ωB97M-V//ωB97X-D3(BJ) gives the product complex for the gas-phase ligand-exchange reaction MoCl4 + Zn(C2H5)2 → Mo(C2H5)Cl3 + Zn(C2H5)Cl (spin multiplicity 3) (remark: not checked against measurements) an enthalpy change from the free reactants at 298 K of -144.9 kJ mol⁻¹.
rev-vdW-DF2 with spin-orbit coupling gives a stack of MoSe2, WSe2 and WSe2 (bottom to top) in AbA CaC AbA stacking (sites lettered from the bottom, anions in capitals, strained to a common lattice) (remark: not checked against measurements) a theoretical bandgap energy of 0.9 eV.